crystal & symmetry & case & theory & result \\
\hline
RuRh4 & I4/m & (001) surface, 3.8 Å film & r2SCAN & nearest-neighbor distance averaged over all atoms 2.516 Å; z_max − z_min of the slab's atomic positions 1.801 Å; shortest nearest-neighbor distance 2.516 Å \\
CoFeNi3Pt3 & C2/m, monoclinic & - & r2SCAN+rVV10 & ΔH_f -0.17 eV/atom \\
CuLa2Mg4Pt & Amm2, orthorhombic & (010) facet, 4.3 Å film & r2SCAN+SOC & average DOS within approximately ±0.2 eV of the Fermi level 0.573 states/eV per atom \\
TaMo8 & I4/mmm & (110) surface, 20.0 Å film & HSE06 & workfunction 4.58 eV \\
YPtSi2 & P21/m & neutral Pt-on-Si antisite (3-fold site), 32-atom cell & SCAN+rVV10 & average DOS within approximately ±0.4 eV of the Fermi level 0.321 states/eV per atom \\
Cd3MgSe4 & P-43m, cubic & - & LDA & direction-averaged hole mass m_h (harmonic mean) 0.226 mₑ \\
GaOSc3 & P63/mmc, hexagonal & Al on the Ga site (AlGa), 1 in 6 & HISS & average DOS within approximately ±0.4 eV of the Fermi level 0.632 states/eV per atom \\
Ga4Al3Sb7 & P1 & neutral Al vacancy (site 1 of 2), 28-atom cell & r2SCAN & average nearest-neighbor outward relaxation at the defect site -0.285 Å; largest displacement magnitude among host-lattice atoms 0.347 Å \\